Simulation summary

Ge2HfN4 (space group Cc), +1% biaxial strain in the (100) plane / B3LYP / calculated band-gap energy 3.04 eV
orthorhombic TaTi7Si8 (space group Pmmm) / DFT (PBEsol) / calculated band-gap energy 0.00 eV